DFT results

a single Nb atom adsorbed on a free-standing 1H-MoS₂ monolayer containing one substitutional Re at one Mo site (adsorbed state, relaxed) was studied in r2SCAN+rVV10 (remark: this method missed its lab check), where its perpendicular distance from the mid-plane of the sheet equals 2.78 Å. Within r2SCAN ΔSCF on r2SCAN+rVV10 geometries, a C atom (bonded to 3 H and Si; C-Si 1.86 Å) of intact adsorbed SiMe3Cl on beta-Si₃N₄ (10-10) (clean surface) (adsorbate coverage of 0.76 per nm²) (remark: its lab check passed, but had no case like this; at best metastable, as a reacted form is lower) is found to have an E_B(C 1s) (adsorbate-free surface E_vac = 0, calibrated to one experimental line) of 291.02 eV. The reaction GaEt3 → GaEt2* + Et* (dissociative adsorption) on bare TiN(100) (1.16 nm² cell) was studied in r2SCAN+rVV10 (remark: a structure isn't fully relaxed), where its zero-point vibrational contribution to the activation energy out of the adsorbed precursor state equals -0.04 eV and its change in the transition-state energy on including ZPE, versus separated reactants equals -0.02 eV. Within r2SCAN, P substituting for Ti at the coincidence interface of C54 TiSi2(001) with Ta-terminated WC-type TaN(0001) (substituting for Ti 1.8 Å from the interface plane, one solute atom per 1.38 nm², matched at 7:19 surface cells, rotated by 4.2°, TaN strained by -1.2% and -1.8%, with a the shortest axis and c the longest) (remark: not checked against measurements; an idealized interface, with no sites tried inside the TaN; the host has moments that may be an artifact) is found to have an energy of the segregated solute minus that of the solute on a substitutional site in bulk TiSi₂ of -3.64 eV. Within LAK on r2SCAN geometries, a Ga atom (bonded to 4 O; 3.60 Å from the defect) at interstitial H (charge -1; as a hydroxyl; nearest metals Ga at 2.2 Å, Ga at 2.7 Å, Ga at 2.7 Å, Ga at 2.8 Å and In at 3.0 Å) in non-crystalline In–Ga–Zn oxide with [In]:[Ga]:[Zn] = 1:4:1 (remark: such values missed their lab check; a learned potential made the glass; metals trap two of the electrons, and in HSE06 such forms are almost never as stable as charge +1; includes a lasting rearrangement of the glass; the sign means little, as η is near 1) is found to have a ⁷¹Ga quadrupole coupling constant (C_Q) of 7.7 MHz. Within r2SCAN ΔSCF on r2SCAN+rVV10 geometries, an As atom (bonded to 4 Ta of the surface) of reacted AsH3 (split into As (on Ta) and 3 × H (on Ta)) on uncovered (110) face of tantalum (adsorbate coverage of 0.81 per nm²) (remark: not checked against measurements; other products may be lower) is found to have a shift in As 3d5/2 core ionisation energy (binding energy plus adsorbate-free surface work function) relative to arsenic attached to 3 H in AsH₃ gas of -4.39 eV, an arsenic 3d5/2 chemical shift (initial-state part, relative to arsenic bonded to 3 H in AsH₃ vapour, after adding the work function of the surface without adsorbates) of -0.16 eV and a final-state (FS) term of the As 3d5/2 CLS (ref. As bound to 3 H in AsH₃ gas, adsorbate-free surface WF added) of -4.23 eV. Within r2SCAN, interstitial chlorine (Clᵢ) diffusion in diniobium nitride (Nb₂N) (space group No. 162) (at the rate-limiting saddle point for three-dimensional migration, Cl adjacent to 5 Nb and 3 N, while at equilibrium Cl replaces one N and pushes it off its site) is found to have a ħω of Cl (softer of two modes perpendicular to the path, fixed host) of 54 meV and a ħω of Cl (stiffer of two modes perpendicular to the path, fixed host) of 60 meV. Within HSE06-D3(BJ)//r2SCAN+rVV10, the reaction N-H* + ZrCl4 → N-ZrCl3* + HCl (first ligand exchange) on AlN(10-10), with one NH2 on each top Al and one H on each top N (0.93 nm² cell) (remark: r2SCAN+rVV10 missed its lab check on barriers; other bonds change too) is found to have a ΔE‡, largest minimum-to-saddle rise of 0.52 eV, a ΔE_TS (vs. separated reactants) of -1.84 eV, a ΔE‡_rev (adsorbed products → TS) of 0.73 eV and an overall kinetic barrier (largest E_later − E_earlier over all pairs of states, counting desorption) of 1.74 eV. Within LAK on r2SCAN geometries, a Zn atom (bonded to 5 O at 2.00 to 2.20 Å) in indium zinc oxide (amorphous, 5 In per 1 Zn) (pristine, quenched model 4) (remark: such values missed their lab check; a learned potential made the glass) is found to have a QCC C_Q for Zn-67 of -18.4 MHz. Zn at the Σ3 (112)[1-10] twin (coherent, symmetric tilt) in bcc W (on W sites, solute coverage 1.36 atoms/nm²) was studied in PBEsol + Landauer transport (remark: the same calculation in r2SCAN missed its lab check on pure metals' clean boundaries; the functionals differ widely on the added resistance; may not be converged), where its solute-induced increase in specific grain boundary resistance equals 0.128 fΩ m², its ASR (area-specific resistance) equals 1.09 fΩ m², its mean electron reflection probability equals 50.2 % and its specific Landauer conductance (per unit area) equals 0.4593 ×10¹⁵ S/m². the gas-phase ligand exchange Sn(N(CH3)2)4 + Zn(C2H5)2 → Sn(N(CH3)2)3(C2H5) + Zn(N(CH3)2)(C2H5) was studied in transition-state theory with Eckart tunneling on PBE0-D3(BJ)//ωB97X-D3(BJ) (remark: not checked against measurements; overstated, as the saddle lies below the reactants), where its log10 rate constant (cm3 molecule-1 s-1, 100 °C, high-P limit) equals -15.9, its log10 rate constant (cm3 molecule-1 s-1, 200 °C, high-P limit) equals -16.0, its log10 rate constant (cm3 molecule-1 s-1, 300 °C, high-P limit) equals -16.0 and its log10 rate constant (cm3 molecule-1 s-1, 400 °C, high-P limit) equals -16.0. Within ωB97M-V/SMD//B3LYP-D4, the oxidation of the Ge–Si bond in the SiGe cluster model Ge(OH)F₂-SiH₃ by HO₂⁻ in water (multistep oxidation in 1 M etchant with 3 extra explicit solvent waters) (remark: this method missed its lab check; ωB97M-V's barriers for Ge and SiGe are far above those from measured etch rates) is found to have a Gibbs free energy barrier at 25 °C (largest rise from the reactants or any preceding minimum, including off-path minima) of 84.5 kJ/mol and a log10 of the pseudo-first-order Eyring rate constant per bond in s⁻¹ at 25 °C and 1 mol/L etchant of -2.0. Within r2SCAN + Landauer transport, NiAl (CsCl structure) Σ3 (111)[1-10] STGB containing Ta substituted for Ni (3.52 at/nm² of solute) (remark: this method missed its lab check on pure metals' clean boundaries; the solute changed the boundary's structure; may not be converged) is found to have a solute-induced increase in specific grain boundary resistance of 0.848 fΩ m², an ASR (area-specific resistance) of 1.55 fΩ m², a mean electron reflection probability of 62.6 % and a specific Landauer conductance (per unit area) of 0.4044 ×10¹⁵ S/m². Within PBEsol ΔSCF on r2SCAN+rVV10 geometries, a C atom (in CO; bonded to O, and to 4 Cu of the surface) of reacted W(CO)6 (split into C5O5W (on Cu) and CO (on Cu)) on uncovered (100) face of copper (adsorbate coverage of 0.99 per nm²) (remark: its lab check passed, but had no case like this; other products may be lower) is found to have an E_B(C 1s) (E_F = 0, calibrated to one experimental line) of 285.58 eV. Within r2SCAN+rVV10, the etch step (*Si)Si(OH)3 + H2O(g) + H2O(g) → *SiH + H2O(g) + Si(OH)4(g) (H2O breaking the last Si-Si back bond, with a second H2O as the proton's relay; once the site has reacted with 2 H2O) on Si(110), with one H on each top Si atom (1.25 nm² cell) (remark: this method missed its lab check on barriers; a lower path may exist; in some methods the barrier is that of a needless saddle; the relay never takes the proton) is found to have an E_a (from the adsorbed state) of 1.28 eV, a ΔE_TS vs. isolated reactants of 0.22 eV and an overall barrier height (greatest energy of any state above any preceding one, desorption steps included) of 1.28 eV. the aqueous conversion of [La(C2H7O7P2)(H2O)7]²⁺ (capped square antiprismatic, singlet, ligand bound by 2 phosphoryl O, protonated at alcohol O and phosphoryl O ×3) to [La(C2H7O7P2)(H2O)8]²⁺ (capped square antiprismatic, singlet, ligand bound by 1 phosphoryl O, protonated at alcohol O and phosphoryl O ×3) (balanced by liquid water; ligand, in any protonation state: 1-hydroxyethane-1,1-diphosphonate) was studied in ωB97M-V/SMD//B3LYP-D4 with no outer waters (remark: not checked against measurements), where its standard Gibbs free energy change at 25 °C equals 21.8 kJ/mol. the aqueous cleavage of the Si-C bond of Si(CH3)(OH)2-CH3 (a cluster model of a low-k organosilicate) by HF (3 further explicit waters, etchant at 1 mol/L, a second alternative to the lowest path found, direct path with no adduct) was studied in PBE0-D3(BJ)/SMD//B3LYP-D4 (remark: this method missed its lab check), where its free energy of activation ΔG_act (25 °C, max. rise from reactants or any prior minimum) equals 167.1 kJ/mol. A Zn atom (bonded to 4 O; 3.18 Å from the defect) at interstitial H (charge +1; as a hydroxyl; nearest metals Zn at 2.3 Å, Zn at 2.5 Å, Ga at 2.6 Å, Zn at 2.8 Å and Ga at 2.9 Å) in amorphous Ga-Zn oxide (Ga:Zn = 1:2) was studied in HSE06 on r2SCAN geometries (remark: such values missed their lab check; a learned potential made the glass; includes a lasting rearrangement of the glass), where its QCC C_Q for Zn-67 equals 23.7 MHz. Within PBEsol ΔSCF on r2SCAN+rVV10 geometries, a surface Co atom (bonded to 9 Co, and to C of the adsorbate; 0.1 Å above the adsorbate-free surface's top heavy atom; one of 3 alike) beside intact adsorbed CO on bare Co(0001) (coverage 1.19 per nm²) (remark: about the mean of a spin-split line) is found to have a Co 2p3/2 relative binding energy (substrate line set to zero) of -0.14 eV. the decomposition of chemisorbed or physisorbed CH₃CHO to surface-bound CH₃CO and H on Al/Ru-terminated RuAl(110) was studied in harmonic transition-state theory on r2SCAN+rVV10//rev-vdW-DF2 (remark: the same calculation in rev-vdW-DF2 missed its lab check on barriers; the slab's lower magnetic state isn't used), where its log10(k_1/s⁻¹), forward step, T = 200 °C equals 13.0, its log10(k_1/s⁻¹), forward step, T = 300 °C equals 13.1, its log10(k_1/s⁻¹), forward step, T = 400 °C equals 13.0, its log10(k_rev/s⁻¹) at 300 °C, per site at unit coverages equals 6.3 and its log10 γ at 300 °C, γ = reaction probability per gas-surface collision equals 0.0. The carbon–tantalum complex (C_{O}–Ta_{Hf}) in HZO (HfZrO₄) (space group No. 7) (polar orthorhombic phase, Hf and Zr in alternate (001) planes, charge 0, spin 1/2, on the O site with 2 Hf and 1 Zr at a mean 2.11 Å, about C1 symmetry, nucleus: Zr with 6 O at 2.04 to 2.30 Å and 1 C at 2.26 Å, 2.26 Å from the atom with the most spin) was studied in HSE06 (remark: hardly checked against measurements for such a metal; this charge is never the stable one; the isotropic part lacks core polarization), where its axial hyperfine parameter b of ⁹¹Zr (defined by A∥ = a + 2b) equals -1.37 MHz. Within r2SCAN ΔSCF on r2SCAN+rVV10 geometries, an F atom (in F3Si; bonded to Si, and to Hf of the surface) of reacted SiF4 (split into F3Si (on Hf and O) and F (on Hf)) on F-terminated monoclinic HfO₂(001) (7.6 bridging F/nm²) (adsorbate coverage of 0.95 per nm²) (remark: its lab check passed, but had no case like this; one of several forms of this termination; the surface is metastable, as it has a lower form; other products may be lower) is found to have an E_B(F 1s) (adsorbate-free surface E_vac = 0, calibrated to one experimental line) of 693.76 eV. A Ru atom (in a molecule with no bond to the surface; bonded to 7 C) of intact adsorbed tricarbonyl(1,3-cyclohexadiene)ruthenium on non-crystalline Al₂O₃ carrying 7.2 OH per nm² of surface (adsorbate coverage of 0.90 per nm²) was studied in r2SCAN ΔSCF on r2SCAN+rVV10 geometries (remark: not checked against measurements; one small patch, and a learned potential made the glass; the surface is metastable, as it has a lower form; less sure for a transition metal in a compound), where its core-level Ru 3d5/2 binding-energy shift (relative to Ru bonded to 7 C in gaseous Ru(chd)(CO)3) equals -0.17 eV, its initial-state part of the Ru 3d5/2 shift (relative to Ru bonded to 7 C in gaseous Ru(chd)(CO)3) equals 0.60 eV and its final-state (screening) part of the Ru 3d5/2 shift (relative to Ru bonded to 7 C in gaseous Ru(chd)(CO)3) equals -0.77 eV. the transition state of the gas-phase ligand exchange PtCl2(CO)2 + In(CH3)3 → Pt(CH3)Cl(CO)2 + In(CH3)2Cl (singlet path) was studied in ωB97X-D3(BJ), where its modulus of the imaginary frequency ω‡ equals 162 cm⁻¹ and its q_Hirshfeld (first reactant fragment) equals 0.12 e. Within DD-RSH-CAM, copper in an interstitial position (Cuᵢ) in silicon carbodiimide nitride (Si₂CN₄) (space group No. 41) (remark: a lower state may be missing; a further charge may be stable; this method missed its lab check) is found to have a highest thermodynamically stable charge state of 2 e. The reaction Zn-O + H2 → Zn-H + H-O of one molecule with one Zn-O bond in amorphous-phase ZnSnO₃ (one 1.88 Å bond screened for low product energy, nearest neighbours 4 O for the attacked Zn and 3 Zn for the leaving O, whose remaining bonds lie 97° and 101° from this one) was studied in rev-vdW-DF2 on r2SCAN+rVV10 geometries (remark: the same calculation in r2SCAN+rVV10 missed its lab check on reaction energies; a learned potential made the glass; other bonds change too; the search is unsure in glasses with a metal; reducing the cations instead may be far more favourable; the molecule falls apart with no barrier), where its net reaction energy E_rxn (reference: molecule in vacuum and empty glass matrix, negative values favorable) equals 0.38 eV. the reaction Ti(CH3)2Cp2* → Ti(CH2)(CH3)Cp2* + H* on Si-terminated C54-TiSi2(111) precovered with 8.8 Cl per nm² (cell cross-section 1.82 nm^2) was studied in optB88-vdW//rev-vdW-DF2 (remark: the same calculation in rev-vdW-DF2 missed its lab check on clean surfaces' barriers; the barrier may be far too high, as the path may not begin at the reactant's lowest pose; the surface itself rearranges; counts from the reactant's rearranged layer; the top may be too high, as its layer is in a higher form than the reactant's; may include a further rebuilding of the surface; only an estimate, as no saddle converged; it binds differently on the clean surface), where its change in transition-state energy from the clean surface, with both energies relative to the gas equals 2.26 eV. Within r2SCAN, Zr-for-Ru substitution in amorphous Ru₅₀Zr₅₀ (averaged over sites) (remark: not checked against measurements; a learned potential made the glass) is found to have a substitutional formation energy referenced to bulk Zr and bulk Ru of 0.86 eV. Mo(N(CH₃)₂)2* → Mo(N(CH₃)₂)* + N(CH₃)₂* at the Si-terminated Mo₅Si₃ (110) surface was studied in rev-vdW-DF2 (remark: this method puts whole depositions too far uphill), where its reaction energy with each species adsorbed separately equals -0.45 eV. A strontium-for-zinc substitution (Sr_{Zn}) in cubic zinc sulfide was studied in HSE06, where its shortest Sr–S separation, defect charge +1 equals 2.72 Å, its distance of the Sr atom from the lattice site, charge +1 equals 0.79 Å, its shortest Sr–S separation, defect charge 0 equals 2.67 Å and its distance of the Sr atom from the lattice site, charge 0 equals 0.11 Å. Si on Ge's site next to interstitial F in diamond-cubic Ge (space group Fd-3m) (at the measured lattice, charge -1, C3v symmetry, local vibrational mode: the 2nd highest of 2, 2-fold degenerate) was studied in r2SCAN (remark: the cell may be too small; may depend on the cell's size and k-points), where its fraction of the mode's kinetic energy localized on the defect's Si atom equals 0.82, its mode KE fraction on one Ge at 2.41 Å from defect Si (max. of 3 values) equals 0.06, its 2nd largest fractional contribution to the mode kinetic energy among the 3 Ge neighbours 2.41 Å away from the Si of the defect equals 0.05 and its 3rd largest fractional contribution to the mode kinetic energy among the 3 Ge neighbors 2.41 Å away from the Si of the defect equals 0.05. Within RPBE//rev-vdW-DF2, CH3CNCH adsorbed on Co/Si-terminated CoSi2(110) (remark: the same calculation in rev-vdW-DF2 missed its lab check) is found to have a ΔE_form with CH₄, NH₃ and H₂ gases as the energy reference of 4.48 eV.